Simulation summary

1. Cu2AuGa8 intermetallic [No. 123]: r²SCAN G 34 GPa, E-modulus 89 GPa
2. AuInAl [R-3m]: r²SCAN calculated density 9.06 g/cm3, energy above the lowest-energy combination of other phases 40 meV per atom, cohesive energy Ec 3.50 eV per atom, density of states at the Fermi level 0.28 per eV per atom